At the DFT-HSE06 level, Sm2OS2 [P21/c] shows an atomic volume of 20.5 Å3/atom.

At the r²SCAN+rVV10 level, Hg3In2Se6 [R3] shows a calculated VBM–CBM gap of 0.49 eV.

According to r²SCAN+rVV10, Mg3ZnTe4 [Pmn21] has a bulk modulus of 41 GPa.

According to r²SCAN+rVV10, Co4Pt [P21/m] has a mass density of 12.32 g/cm3, a ΔE vs. competing phases of 36 meV/atom, a cohesive energy per atom of 5.27 eV per atom and a density of states at the Fermi level of 0.71 per eV per atom.